DFT (r2SCAN) run on Ga2O3 in the amorphous phase, Ga atom (bonded to 4 O; 3.49 Å from the defect) at interstitial H (charge -1; as H on metal; nearest metals Ga at 1.5 Å, Ga at 2.6 Å, Ga at 3.4 Å, Ga at 3.4 Å and Ga at 3.5 Å) (remark: such values missed their lab check; a learned potential made the glass; usually not the lowest form at this charge) finished: ⁷¹Ga NMR quadrupolar coupling parameter C_Q = -22.2 MHz, quadrupolar asymmetry = 0.13
DFT (r2SCAN) run on non-crystalline Ga-Zn oxide of metal composition Ga:Zn = 5:1, Ga atom (bonded to 4 O; 3.43 Å from the defect) at interstitial H (charge +1; as a hydroxyl; nearest metals Ga at 2.3 Å, Zn at 2.4 Å, Zn at 2.8 Å, Ga at 3.0 Å and Ga at 3.3 Å) (remark: such values missed their lab check; a learned potential made the glass) finished: ⁷¹Ga NMR quadrupolar coupling parameter C_Q = 24.0 MHz, quadrupolar asymmetry = 0.15